DFT results

With r²SCAN+rVV10, we obtain for Cmmm Ta5B6(010) on Fm-3m Cu(111), fit 4 a smallest cross-interface atomic separation of 2.02 angstrom.

With HSE06 + SOC, we obtain for GaSb/Al0.75Ga0.25As0.4375Sb0.5625 on GaSb(001) a barrier height for electrons going from GaSb to Al0.75Ga0.25As0.4375Sb0.5625 of 0.164 eV, a barrier height for holes going from GaSb to Al0.75Ga0.25As0.4375Sb0.5625 of 0.464 eV, a calculated band gap of GaSb of 0.589 eV and a calculated band gap of Al0.75Ga0.25As0.4375Sb0.5625 of 1.22 eV.